Simulation summary

monoclinic Li2Fe2(PO4)(P2O7) in Cm, element: Li by the removal of an element (r2SCAN+U, with a rival that only a learned potential relaxed), in part estimated by learned potentials => energy above rivals with all the Li removed 65 meV per atom, energy above rivals once emptied of Li 65 meV per atom